Relaxed structures from a DFT study of an extra O atom in amorphous Cu50Ta50

They can include metastable forms, forms that only their symmetry keeps from distorting, and reference structures, such as a clean host or a free molecule. Many lattices were held, and may come from another functional. Learned potentials proposed many of the starting structures, and made any amorphous part.

A cell of the glass with one added O atom (50 Cu, 1 O and 50 Ta atoms), relaxed in r2SCAN:
101
Lattice="11.1374 0.1436 0.3756 0.1471 11.5456 0.0624 0.379 0.0639 11.6155" pbc="T T T"
Cu 2.264 6.586 0.137
Ta 4.686 9.102 0.253
Ta 2.904 11.524 0.29
Cu 5.566 11.444 0.793
Cu 9.52 0.335 1.23
Cu 9.068 7.558 1.203
Ta 6.963 3.509 1.438
Cu 0.261 3.972 1.423
Ta 4.476 4.632 1.369
Ta 1.861 8.81 1.615
Ta 2.381 2.594 1.794
Cu 4.12 7.228 1.806
Cu 7.326 0.776 1.931
Cu 9.2 5.125 1.891
Cu 11.155 6.772 2.018
Ta 7.253 9.536 1.989
Ta 6.733 6.406 2.167
Ta 0.712 0.217 2.296
O 2.987 0.599 2.38
Ta 4.914 1.726 2.509
Ta 2.063 5.419 2.559
Ta 10.302 9.593 2.714
Ta 4.018 10.235 2.712
Ta 9.753 2.496 2.787
Cu 0.634 7.62 3.705
Cu 5.853 3.98 3.784
Cu 4.49 5.885 3.829
Ta 8.883 7.246 3.756
Cu 9.059 11.657 3.786
Cu 7.26 2.029 3.945
Cu 8.206 4.402 3.915
Cu 10.615 5.159 3.921
Cu 3.008 7.836 3.861
Cu 3.485 3.612 4.018
Ta 5.83 8.295 3.999
Ta 0.937 2.988 4.234
Cu 1.476 9.856 4.159
Ta 6.019 11.244 4.429
Ta 2.781 0.831 4.504
Cu 8.037 9.591 4.644
Cu 2.278 5.599 5.103
Cu 6.701 5.954 5.089
Ta 11.067 0.595 5.226
Cu 9.263 2.431 5.316
Cu 5.053 2.153 5.37
Ta 3.829 9.733 5.434
Cu 10.597 6.78 5.738
Cu 4.336 7.224 5.844
Ta 10.159 9.545 6.033
Cu 7.095 3.223 6.056
Ta 7.831 0.409 6.173
Ta 9.164 4.842 6.313
Cu 5.061 4.682 6.368
Ta 1.576 7.925 6.377
Ta 8.04 7.516 6.585
Cu 1.596 10.526 6.616
Ta 2.94 3.364 6.669
Cu 1.549 1.348 6.878
Cu 10.908 3.092 6.929
Cu 0.713 5.227 6.916
Ta 6.307 9.725 6.947
Ta 4.107 0.318 7.031
Cu 3.131 5.964 7.437
Ta 10.223 0.311 7.707
Cu 7.117 4.944 7.785
Ta 5.596 6.929 7.946
Cu 10.384 7.463 7.95
Ta 3.543 9.099 8.116
Ta 5.654 2.447 8.264
Ta 8.547 2.592 8.45
Ta 8.695 9.506 8.579
Cu 7.345 0.212 8.651
Cu 1.781 4.491 8.968
Ta 9.788 5.126 9.007
Cu 7.815 6.874 9.244
Ta 1.518 6.985 9.159
Ta 11.464 9.531 9.162
Ta 1.865 11.482 9.168
Ta 3.034 2.124 9.328
Ta 11.318 2.657 9.348
Ta 4.345 4.708 9.431
Cu 6.113 8.836 9.496
Ta 5.074 11.359 9.742
Cu 4.08 7.374 10.012
Ta 6.998 4.199 10.215
Ta 9.853 0.386 10.266
Cu 9.896 7.558 10.306
Cu 2.665 9.278 10.57
Cu 7.47 10.433 10.84
Ta 7.323 1.492 10.906
Cu 5.88 6.428 11.235
Ta 4.878 2.504 11.284
Cu 2.519 4.183 11.318
Ta 11.203 5.431 11.319
Ta 9.525 3.172 11.395
Cu 0.569 8.127 11.357
Cu 7.602 8.11 11.373
Ta 0.865 1.76 11.468
Cu 8.49 5.775 11.487
Cu 0.783 10.569 11.541
Cu 9.662 9.712 11.638

A cell of the glass with one added O atom (50 Cu, 1 O and 50 Ta atoms), relaxed in r2SCAN:
101
Lattice="11.549 0.0043 -0.0357 0.0044 11.2654 -0.0137 -0.0355 -0.0153 11.5516" pbc="T T T"
Ta 9.239 2.882 -0.002
Cu 5.042 3.564 -0.002
Ta 0.032 1.217 0.16
Cu 4.797 6.032 0.225
Ta 2.533 10.867 0.256
Ta 0.419 4.037 0.473
Ta 8.972 7.543 0.691
Cu 2.174 6.344 0.785
Ta 7.355 5.036 0.93
Cu 11.424 6.756 0.958
Ta 9.155 0.16 1.217
Ta 6.243 7.928 1.224
Ta 6.682 2.335 1.444
Cu 1.503 8.756 1.396
Cu 6.364 11.033 1.415
Cu 9.853 4.945 1.73
Ta 3.387 4.224 1.916
Cu 4.364 9.749 1.853
Cu 4.126 1.664 1.991
Cu 1.648 2.102 2.035
Cu 0.281 11.03 2.192
Cu 3.834 7.258 2.285
Cu 10.602 8.818 2.359
Ta 10.368 2.296 2.466
Cu 5.569 5.652 2.721
Ta 7.889 9.415 2.882
Cu 2.553 0.031 2.999
Ta 1.085 4.451 3.227
Ta 8.093 6.657 3.242
Cu 1.595 7.114 3.237
Cu 7.723 0.932 3.284
Cu 10.712 6.518 3.307
Ta 8.039 3.77 3.386
Cu 5.299 3.368 3.629
Ta 5.065 0.02 3.949
Cu 3.365 9.056 3.894
Cu 0.953 9.467 3.913
Ta 10.064 10.787 4.108
Ta 5.726 8.072 4.152
Ta 3.122 2.37 4.537
Ta 0.572 1.495 4.596
Ta 3.388 5.552 4.55
Ta 10.484 4.042 4.722
Cu 9.714 8.294 4.752
Cu 9.184 1.713 5.015
Ta 6.546 5.3 5.179
Cu 6.688 2.298 5.26
Ta 7.257 10.736 5.406
Ta 0.459 6.464 5.509
Cu 9.098 6.034 5.632
Ta 2.619 10.933 5.568
Cu 2.571 7.98 5.835
Cu 0.168 8.987 6.078
Ta 1.289 3.925 6.178
Cu 8.536 3.74 6.354
Ta 7.512 8.173 6.512
Ta 4.907 9.503 6.492
Ta 4.956 1.004 6.649
Ta 4.322 3.856 6.668
Ta 5.013 6.707 6.684
Cu 0.283 11.228 6.762
Ta 9.423 10.318 6.908
Ta 10.64 2.133 7.094
Cu 8.064 1.386 7.238
Cu 10.085 7.572 7.156
Cu 2.58 5.953 7.265
Ta 2.281 1.737 7.473
Cu 6.612 3.417 7.647
Ta 10.657 5.048 7.678
Cu 1.901 9.677 7.652
Ta 7.702 5.73 8.057
Cu 0.865 7.356 8.084
Cu 3.455 8.134 8.291
Ta 6.929 10.574 8.395
O 5.512 0.78 8.646
Cu 11.134 9.365 8.58
Cu 2.494 4.002 8.678
Cu 8.921 3.159 8.831
Ta 5.882 8.166 9.037
Ta 3.745 10.979 9.032
Ta 4.737 2.565 9.195
Ta 4.948 5.409 9.194
Ta 8.779 8.332 9.183
Ta 0.89 0.128 9.371
Ta 11.509 2.904 9.457
Ta 9.567 0.386 9.564
Cu 0.763 5.393 9.753
Cu 2.724 6.675 9.903
Cu 7.021 3.865 10.132
Cu 1.706 8.941 10.078
Cu 11.158 7.43 10.15
Ta 9.604 5.361 10.393
Cu 7.133 6.565 10.511
Cu 7.286 1.159 10.724
Ta 2.508 2.067 10.71
Cu 2.899 4.563 10.921
Cu 5.15 9.902 10.997
Ta 7.736 9.81 11.088
Ta 10.951 9.709 11.343
Cu 4.841 1.005 11.41
Cu 3.57 8.244 11.508

A cell of the glass with one added O atom (50 Cu, 1 O and 50 Ta atoms), relaxed in r2SCAN:
101
Lattice="11.549 0.0043 -0.0357 0.0044 11.2654 -0.0137 -0.0355 -0.0153 11.5516" pbc="T T T"
Ta 9.302 2.873 -0.003
Ta 0.112 1.247 0.181
Cu 4.794 5.971 0.221
Cu 3.274 8.097 0.298
Ta 2.506 10.856 0.258
Ta 0.418 4.036 0.471
Ta 8.907 7.583 0.668
Cu 11.396 6.92 0.826
Ta 7.443 5.098 0.889
Ta 9.12 0.1 1.115
Cu 2.08 6.184 1.083
Ta 6.199 7.889 1.215
Ta 6.727 2.365 1.306
Cu 6.307 11.174 1.607
Cu 9.912 4.995 1.736
Cu 1.484 8.877 1.72
Cu 4.177 1.574 1.826
Cu 4.414 9.771 1.811
Ta 3.491 4.139 1.934
Cu 1.694 2.127 2.046
Cu 0.249 11.086 2.245
Cu 10.491 8.899 2.336
Ta 10.371 2.313 2.448
Cu 3.898 7.123 2.401
Cu 5.665 5.533 2.736
Ta 7.741 9.428 2.886
Cu 2.549 0.025 2.972
Cu 10.809 6.62 3.239
Ta 8.174 6.672 3.221
Cu 7.763 1.026 3.256
Ta 8.055 3.77 3.323
Ta 1.135 4.466 3.251
Cu 1.674 7.157 3.423
Cu 5.368 3.216 3.617
Cu 3.349 9.076 3.849
Ta 5.055 0.07 3.964
Cu 0.863 9.546 4.054
Ta 9.969 10.83 4.058
Ta 5.716 8.003 4.169
Ta 3.123 2.384 4.51
Ta 0.566 1.521 4.593
Ta 3.433 5.503 4.586
Ta 10.484 4.066 4.715
Cu 9.691 8.342 4.78
Cu 9.193 1.727 5.066
Ta 6.624 5.263 5.188
Cu 6.795 2.341 5.292
Ta 7.295 10.768 5.389
Ta 0.394 6.439 5.532
Ta 2.654 10.963 5.552
Cu 9.134 6.09 5.682
Cu 2.589 7.946 5.808
Ta 1.292 3.927 6.217
Cu 0.102 8.917 6.174
Cu 8.608 3.775 6.402
Ta 7.52 8.19 6.521
Ta 4.919 9.528 6.467
Ta 4.974 1.037 6.592
Ta 4.33 3.846 6.681
Ta 5.042 6.665 6.685
Cu 0.289 11.202 6.671
Ta 9.42 10.369 6.977
Ta 10.673 2.116 7.119
Cu 2.607 5.926 7.303
Cu 8.011 1.415 7.355
Cu 10.02 7.561 7.358
Ta 2.275 1.755 7.459
Cu 6.649 3.415 7.64
Cu 1.901 9.671 7.596
Ta 10.68 5.042 7.702
Ta 7.713 5.763 8.057
Cu 0.912 7.362 8.075
Cu 3.453 8.111 8.234
Ta 6.771 10.667 8.322
Cu 11.167 9.411 8.583
Cu 2.563 3.969 8.731
Cu 8.963 3.16 8.871
Ta 5.874 8.125 8.928
Ta 3.786 11.002 8.858
Ta 4.928 2.275 9.092
Ta 4.961 5.23 9.168
Ta 0.922 0.161 9.349
Ta 8.671 8.57 9.26
Ta 0.012 2.922 9.496
Ta 9.562 0.351 9.616
Cu 0.81 5.462 9.775
Cu 2.87 6.681 9.951
Cu 11.059 7.471 10.012
Cu 1.853 8.957 10.002
Cu 7.07 3.891 10.142
Cu 7.263 1.362 10.395
Ta 9.613 5.415 10.403
Cu 7.081 6.574 10.468
Ta 2.617 2.05 10.665
Cu 4.627 9.516 10.764
Cu 2.835 4.588 10.998
O 9.185 9.923 10.973
Ta 7.052 9.97 11.082
Cu 4.969 0.701 11.229
Cu 4.962 3.453 11.412
Ta 11.24 9.717 11.379

A cell of the glass with one added O atom (50 Cu, 1 O and 50 Ta atoms), relaxed in r2SCAN:
101
Lattice="11.3903 -0.0814 0.0946 -0.0806 11.4933 0.0145 0.0955 0.0146 11.4784" pbc="T T T"
Ta 5.259 0.883 0.051
Cu 4.385 9.626 0.229
Ta 1.718 8.531 0.328
Cu 7.925 0.859 0.395
Ta 6.754 3.388 0.391
Ta 11.239 1.353 0.474
Cu 10.825 6.383 0.93
Cu 3.894 7.174 1.038
Ta 8.357 7.779 1.351
Cu 6.762 10.231 1.391
Ta 0.372 3.99 1.508
Ta 3.147 4.71 1.669
Ta 8.907 4.846 1.728
Ta 6.129 5.644 1.946
Ta 9.49 11.068 1.952
Ta 2.383 1.949 2.082
Cu 9.145 2.351 2.088
Cu 4.903 2.751 2.066
Ta 0.962 10.89 2.104
Cu 1.539 6.703 2.16
Ta 10.704 8.527 2.334
Ta 4.169 11.183 2.329
Cu 3.073 8.93 2.475
Ta 6.696 1.171 2.629
Ta 5.776 8.248 2.779
Cu 10.89 6.098 3.474
Ta 11.327 1.69 3.567
Ta 7.237 3.814 3.804
Ta 3.554 6.597 3.816
Ta 8.247 9.388 3.763
Ta 1.52 4.537 3.881
Ta 8.249 6.552 3.919
Cu 8.763 0.912 4.014
Cu 9.912 3.925 4.036
Ta 4.374 3.916 4.226
Ta 1.3 8.556 4.244
Cu 6.147 10.625 4.154
Ta 1.972 11.333 4.505
Ta 10.615 10.538 4.631
Ta 4.556 1.081 4.663
Cu 5.902 6.026 4.747
Cu 2.251 2.373 5.058
Cu 10.297 7.915 5.075
Ta 3.979 9.574 5.064
O 3.108 7.758 5.399
Cu 6.354 8.408 5.444
Cu 6.753 2.023 5.592
Cu 9.726 1.966 5.839
Cu 0.959 6.415 5.814
Cu 0.105 3.677 5.917
Cu 10.07 5.619 5.926
Cu 7.796 11.362 5.872
Cu 0.494 1.039 6.197
Cu 2.808 4.761 6.186
Cu 8.575 3.919 6.558
Ta 8.689 9.115 6.671
Cu 5.616 10.691 6.663
Cu 4.175 2.648 6.771
Ta 6.01 4.328 6.843
Ta 7.664 6.555 6.784
Ta 0.79 9.743 6.831
Ta 4.433 6.78 6.865
Ta 3.048 0.12 7.078
Cu 9.965 -0.048 7.248
Cu 10.682 7.468 7.523
Cu 8.137 1.758 7.635
Ta 1.809 2.751 7.61
Cu 3.542 9.197 7.672
Cu 5.665 1.197 7.927
Cu 1.811 7.437 8.139
Ta 0.683 5.181 8.241
Ta 6.044 8.659 8.281
Cu 7.558 10.897 8.267
Cu 9.437 5.5 8.545
Ta 10.546 2.732 8.66
Ta 3.481 4.798 8.776
Cu 10.403 9.649 8.816
Ta 0.77 0.498 8.893
Ta 6.298 5.926 9.09
Cu 3.57 1.67 9.25
Cu 7.932 3.739 9.167
Ta 8.458 7.98 9.252
Cu 5.521 3.277 9.395
Cu 1.941 9.652 9.394
Cu 4.4 10.781 9.357
Ta 3.876 7.547 9.731
Ta 9.509 0.432 9.819
Cu 7.147 1.498 9.778
Ta 11.122 7.404 10.132
Ta 1.56 3.132 10.424
Cu 6.603 10.366 10.391
Cu 10.732 4.71 10.624
Cu 8.354 5.759 10.872
Ta 1.865 5.883 10.891
Cu 9.299 2.9 11.106
Cu 4.811 5.346 11.109
Cu 8.753 9.717 11.15
Ta 2.561 0.179 11.211
Ta 11.284 10.192 11.222
Cu 3.965 3.045 11.277
Ta 6.298 7.739 11.251

A cell of the glass with one added O atom (50 Cu, 1 O and 50 Ta atoms), relaxed in r2SCAN:
101
Lattice="11.3903 -0.0814 0.0946 -0.0806 11.4933 0.0145 0.0955 0.0146 11.4784" pbc="T T T"
Ta 5.219 0.803 0.286
Cu 7.83 0.797 0.427
Ta 6.724 3.319 0.427
Ta 11.222 1.442 0.479
Ta 1.896 8.794 0.541
Cu 10.718 6.244 1.146
Cu 3.872 7.187 1.066
Ta 8.268 7.665 1.489
Cu 6.666 10.128 1.484
Ta 0.39 3.972 1.618
Ta 3.156 4.778 1.769
Ta 8.835 4.757 1.816
Ta 9.483 11.111 1.916
Ta 6.096 5.603 2.005
Cu 9.044 2.299 2.109
Ta 0.915 11.032 2.107
Cu 4.992 2.93 2.196
Cu 1.481 6.719 2.181
Ta 10.751 8.603 2.171
Ta 2.501 1.967 2.304
Ta 3.818 10.71 2.474
Ta 6.52 1.066 2.67
Ta 5.788 8.157 2.923
O 3.765 8.719 3.417
Cu 10.866 6.135 3.538
Ta 11.248 1.759 3.624
Ta 1.59 8.886 3.763
Ta 8.269 9.396 3.81
Ta 7.232 3.779 3.851
Ta 3.552 6.592 3.921
Cu 8.662 0.841 3.98
Ta 1.471 4.564 3.977
Ta 8.31 6.572 4.035
Cu 9.881 3.99 4.155
Cu 6.051 10.535 4.222
Ta 4.318 3.955 4.348
Ta 2.003 0.015 4.584
Ta 10.658 10.596 4.608
Ta 4.537 1.057 4.732
Cu 5.964 5.978 4.769
Cu 10.533 8.056 5.02
Cu 2.221 2.459 5.18
Ta 3.84 9.579 5.313
Cu 1.114 6.8 5.372
Cu 6.85 1.901 5.545
Cu 6.344 8.375 5.54
Cu 9.662 1.867 5.826
Cu 7.842 11.265 5.896
Cu 10.255 5.756 6.01
Cu 11.405 3.565 6.114
Cu 0.46 1.077 6.311
Cu 2.685 4.948 6.261
Cu 8.789 3.936 6.633
Ta 8.76 9.03 6.643
Cu 5.631 10.719 6.731
Cu 4.072 2.834 6.789
Ta 7.727 6.488 6.841
Ta 0.993 9.724 6.78
Ta 6.178 4.2 6.875
Ta 4.661 6.695 6.892
Ta 3.12 0.216 7.18
Cu 9.896 11.381 7.333
Cu 2.215 7.212 7.371
Cu 10.794 7.479 7.636
Cu 5.697 1.429 7.729
Cu 8.186 1.726 7.697
Ta 1.75 2.844 7.718
Cu 3.618 9.159 7.769
Cu 7.577 10.841 8.275
Ta 0.725 5.341 8.418
Ta 6.093 8.647 8.392
Ta 10.544 2.736 8.745
Cu 9.448 5.487 8.653
Cu 10.507 9.591 8.828
Ta 0.823 0.534 8.946
Ta 3.451 4.805 8.867
Ta 6.301 5.878 9.126
Cu 7.914 3.668 9.197
Cu 1.264 8.29 9.219
Cu 4.87 11.033 9.237
Cu 3.619 1.73 9.312
Ta 8.416 8.003 9.282
Cu 5.51 3.287 9.483
Cu 2.572 10.175 9.592
Cu 6.987 1.345 9.773
Ta 3.809 7.46 9.774
Ta 9.486 0.315 9.897
Ta 1.597 3.208 10.498
Ta 10.686 7.31 10.46
Cu 6.841 10.301 10.525
Cu 10.684 4.622 10.749
Cu 8.272 5.718 10.953
Ta 1.751 5.966 11.03
Ta 0.05 10.308 11.048
Cu 9.217 2.796 11.112
Cu 4.787 5.296 11.158
Ta 6.261 7.693 11.316
Cu 8.997 9.502 11.307
Ta 2.625 0.37 11.401
Cu 3.978 3.001 11.423
Cu 4.496 9.66 11.477

A cell of the glass after its guest was taken out (50 Cu and 50 Ta atoms), relaxed in r2SCAN:
100
Lattice="11.3903 -0.0814 0.0946 -0.0806 11.4933 0.0145 0.0955 0.0146 11.4784" pbc="T T T"
Ta 5.216 0.837 0.299
Cu 7.831 0.824 0.422
Ta 11.248 1.435 0.454
Ta 6.741 3.351 0.453
Ta 1.947 8.811 0.598
Cu 10.738 6.225 1.143
Cu 3.888 7.326 1.286
Ta 8.257 7.659 1.516
Cu 6.666 10.125 1.478
Ta 0.421 3.962 1.616
Ta 3.157 4.805 1.8
Ta 8.862 4.756 1.826
Ta 9.489 11.125 1.901
Ta 6.116 5.607 2.014
Cu 9.076 2.299 2.108
Ta 10.737 8.599 2.115
Ta 0.93 11.026 2.092
Cu 4.993 2.938 2.209
Cu 1.48 6.702 2.191
Ta 2.515 1.976 2.29
Ta 3.837 10.618 2.422
Ta 6.547 1.068 2.675
Ta 5.835 8.131 2.993
Cu 10.853 6.138 3.534
Ta 11.278 1.748 3.616
Ta 1.57 8.822 3.718
Ta 7.236 3.743 3.836
Ta 8.282 9.41 3.807
Cu 8.686 0.859 3.992
Ta 1.499 4.585 3.982
Cu 9.891 3.975 4.149
Ta 8.306 6.543 4.062
Ta 3.539 6.754 4.085
Cu 6.001 10.49 4.188
Ta 4.305 3.982 4.356
Ta 4.504 1.045 4.65
Ta 10.665 10.582 4.59
Ta 1.946 11.445 4.559
Cu 5.981 5.931 4.804
Cu 10.494 8.054 5.035
Cu 2.219 2.429 5.153
Ta 3.79 9.425 5.194
Cu 1.046 6.778 5.394
Cu 6.785 1.907 5.539
Cu 6.322 8.335 5.566
Cu 9.683 1.873 5.835
Cu 7.779 11.27 5.865
Cu 0.029 3.651 6
Cu 10.229 5.74 6.014
Cu 0.476 1.043 6.284
Cu 2.686 4.949 6.287
Cu 8.775 3.934 6.622
Ta 8.715 9.045 6.655
Cu 5.568 10.651 6.678
Cu 4.08 2.802 6.752
Ta 0.982 9.706 6.763
Ta 7.719 6.474 6.88
Ta 4.701 6.647 6.944
Ta 6.177 4.167 6.953
Ta 3.11 0.199 7.151
Cu 2.253 7.239 7.303
Cu 9.869 11.387 7.313
Cu 10.76 7.48 7.63
Cu 5.688 1.372 7.718
Cu 8.174 1.755 7.684
Ta 1.753 2.848 7.691
Cu 3.646 9.165 7.71
Cu 7.514 10.886 8.245
Ta 0.758 5.371 8.419
Ta 6.079 8.657 8.443
Ta 10.552 2.749 8.74
Cu 9.468 5.489 8.668
Cu 10.516 9.597 8.808
Ta 0.817 0.55 8.923
Ta 3.472 4.776 8.898
Cu 7.928 3.689 9.218
Ta 6.307 5.895 9.2
Cu 1.259 8.272 9.18
Cu 4.853 11.028 9.226
Cu 3.622 1.739 9.291
Ta 8.42 8.018 9.297
Cu 5.529 3.269 9.503
Cu 2.554 10.164 9.546
Cu 6.993 1.358 9.77
Ta 3.787 7.489 9.767
Ta 9.466 0.298 9.88
Ta 1.608 3.212 10.48
Ta 10.696 7.315 10.46
Cu 6.864 10.334 10.52
Cu 10.697 4.626 10.746
Cu 8.287 5.737 10.977
Ta 1.763 5.976 11.039
Ta 0.059 10.315 11.032
Cu 9.236 2.795 11.114
Cu 4.719 5.413 11.213
Ta 6.24 7.74 11.345
Cu 9.014 9.496 11.324
Ta 2.634 0.358 11.376
Cu 3.987 3.052 11.427
Cu 4.505 9.701 11.405

A cell of the glass after its guest was taken out (50 Cu and 50 Ta atoms), relaxed in r2SCAN:
100
Lattice="11.3903 -0.0814 0.0946 -0.0806 11.4933 0.0145 0.0955 0.0146 11.4784" pbc="T T T"
Cu 4.374 9.626 0.202
Cu 7.895 0.821 0.379
Ta 6.767 3.337 0.421
Ta 1.694 8.568 0.351
Ta 11.245 1.374 0.469
Cu 10.771 6.388 0.879
Cu 3.866 7.17 1.049
Ta 8.257 7.726 1.44
Cu 6.681 10.175 1.389
Ta 0.379 4.018 1.53
Ta 3.162 4.72 1.711
Ta 8.891 4.817 1.715
Ta 6.118 5.597 1.941
Ta 9.472 11.131 1.978
Ta 2.383 2.001 2.123
Cu 9.13 2.34 2.091
Cu 4.934 2.686 2.116
Cu 1.508 6.659 2.099
Ta 0.94 10.922 2.089
Ta 10.603 8.571 2.256
Ta 4.077 11.261 2.288
Cu 3.119 8.955 2.472
Ta 6.699 1.006 2.687
Ta 5.737 8.159 2.806
Cu 10.805 6.141 3.354
Ta 11.337 1.71 3.593
Ta 7.232 3.744 3.74
Ta 8.117 9.496 3.767
Ta 8.255 6.543 3.946
Ta 3.534 6.591 3.891
Cu 9.909 3.955 4.049
Ta 1.443 4.634 3.969
Ta 1.208 8.53 4.022
Cu 8.771 0.959 4.067
Cu 5.766 10.408 4.184
Ta 4.353 3.907 4.254
Ta 2.032 11.304 4.473
Ta 10.6 10.564 4.613
Ta 4.59 1.108 4.68
Cu 5.936 5.962 4.761
Cu 10.217 7.953 5.033
Cu 2.253 2.378 5.059
Ta 3.624 9.084 5.198
Cu 6.323 8.353 5.458
Cu 6.758 2.095 5.594
Cu 10.547 5.682 5.845
Cu 7.518 11.339 5.775
Cu 9.712 1.961 5.872
Cu 0.108 3.544 5.919
Cu 1.598 6.905 5.994
Cu 0.52 0.965 6.176
Cu 2.821 4.777 6.205
Cu 8.794 4.081 6.497
Cu 5.383 10.541 6.62
Ta 8.713 9.198 6.673
Ta 0.908 9.625 6.69
Cu 4.205 2.716 6.803
Ta 7.761 6.609 6.792
Ta 6.153 4.335 6.884
Ta 4.499 6.718 6.872
Ta 3.03 0.117 7.105
Cu 9.909 -0.005 7.228
Cu 10.719 7.475 7.486
Cu 8.113 1.896 7.618
Ta 1.81 2.736 7.619
Cu 3.515 9.119 7.709
Cu 5.662 1.139 7.829
Ta 0.689 5.184 8.191
Cu 7.455 10.987 8.179
Cu 1.823 7.443 8.324
Ta 6.076 8.673 8.296
Cu 9.463 5.548 8.545
Ta 10.556 2.727 8.672
Cu 10.55 9.656 8.706
Ta 3.498 4.777 8.788
Ta 0.766 0.507 8.904
Ta 6.35 5.945 9.112
Cu 7.979 3.786 9.226
Ta 8.499 8.082 9.246
Cu 3.607 1.673 9.255
Cu 4.408 10.749 9.341
Cu 5.555 3.282 9.386
Cu 1.918 9.7 9.404
Cu 7.149 1.508 9.745
Ta 9.466 0.355 9.794
Ta 3.917 7.533 9.767
Ta 11.103 7.42 10.109
Ta 1.585 3.161 10.434
Cu 6.663 10.358 10.367
Cu 10.746 4.692 10.602
Cu 8.415 5.829 10.87
Ta 1.856 5.893 10.885
Cu 9.309 2.858 11.102
Cu 4.803 5.337 11.116
Ta 2.545 0.214 11.213
Ta 6.298 7.746 11.25
Ta 11.246 10.212 11.185
Cu 3.99 3.038 11.31
Cu 8.749 9.682 11.31
Ta 5.365 0.877 11.489
